First-principles data

- Sc3GeSe2 [Immm]: HSE12 computed band gap E<sub>g</sub> 0.00 eV
- TlVF<sub>6</sub> [R-3m]: HSE06 computed band gap E<sub>g</sub> 3.68 eV
- PbO [Pnma]: rVV10 (remark: without LO-TO splitting) maximum zone-center phonon frequency (no LO-TO splitting) 470 cm-1
- Rh<sub>2</sub>PtNiAl<sub>4</sub> [R-3m], strained +1.5% in shear between [1-100] and [0001]: HSE06 computed band gap E<sub>g</sub> 0.00 eV
- WRh<sub>6</sub>Sn [P4/mmm]: GGA-PBEsol minimum optical phonon frequency ω<sub>min</sub> at the Γ point (imaginary modes negative) 104.8 cm-1, phonon-limited basal-plane resistivity at 300 K 15.41 μΩ cm, c-axis ρ<sub>e</sub>-ph at 300 K 21.86 μΩ cm, λ 0.297, electronic mean free path ℓ at 300 K 7.500 nm
- NbAu [Pmma]: GGA-PBEsol formation enthalpy -0.16 eV per atom
- CrB-type NbB [Cmcm], +0.8% biaxial strain in the (001) plane: HSE06 average DOS within approximately ±0.2 eV of the Fermi level 0.211 states/eV per atom, mean Fermi velocity ⟨v<sub>F</sub>⟩ 6.466 10⁵ m/s, energy relative to the unstrained structure 2.796 meV/atom, mean in-plane stress (negative in compression) 4.809 GPa
- RbMoTeO<sub>6</sub> [P312], uniaxial ε_[0001] = +1%, ε<sub>⊥</sub> = 0: r²SCAN average DOS within approximately ±0.2 eV of the Fermi level 0.207 states/eV per atom